CH3-functionalized a-SiO2 with 4.1 Si-CH3 sites per nm², C atom (in a molecule with no bond to the surface; bonded to H, O and C) of intact adsorbed benzaldehyde, coverage 0.69 × 10¹⁴ cm⁻²; HSE06 ΔSCF on r2SCAN+rVV10 geometries (remark: its lab check passed, but had no case like this; one small patch, and a learned potential made the glass; at best metastable, as a reacted form is lower); C 1s core-electron binding energy (CEBE) from the adsorbate-free substrate's vacuum level on a scale anchored to one measured line 292.01 eV